{"compound": "rutile-type ZrO2", "method": "r²SCAN", "density-of-states mass of the electrons [mₑ]": 3.09, "electron mass in the lightest direction [mₑ]": 0.91, "electron mass in the heaviest direction [mₑ]": 1.05, "electrons' distance to the next band at their edge [eV]": 0.19, "density-of-states mass of the holes [mₑ]": 1.95, "hole mass in the lightest direction [mₑ]": 1.89}
{"compound": "CsK2Ag3As2", "space_group": "R-3m, rhombohedral", "system": "temperature: 600, bands: hse06, doping: 20", "method": "r²SCAN's bands fitted to HSE06's (with spin-orbit coupling)", "band gap of the bands used, in HSE06 with spin-orbit coupling, negative for an overlap [eV]": 1.47}
{"compound": "CsGeH3", "space_group": "Cm, monoclinic", "method": "r²SCAN+rVV10", "density [g/cm³]": 3.11, "energy above competing phases [meV/atom]": 21, "cohesive energy [eV/atom]": 2.57}
{"compound": "Ca2MgWO6", "space_group": "R3, rhombohedral", "method": "r²SCAN", "formation energy [eV/atom]": -2.99}
{"compound": "YIn2", "space_group": "Cmmm, orthorhombic", "method": "PBEsol", "resistivity at 300 K of a square wire 8 nm wide [μΩ cm]": 33.7}
{"compound": "Be2PdS3", "space_group": "P-4m2", "method": "HSE06", "formation energy [eV/atom]": -0.98}
{"compound": "OsP", "space_group": "Pnma, orthorhombic", "method": "r²SCAN", "largest atomic moment [μB]": 0.21, "magnetisation [T]": 0.00, "size of the spin polarisation at Fermi level [%]": 0.0, "lead of parallel spins over the best other order [meV per magnetic atom]": -11.6}
{"compound": "CaSnAs", "space_group": "P4/nmm, tetragonal", "method": "PBEsol", "resistivity at 300 K of a square wire 8 nm wide [μΩ cm]": 45.8}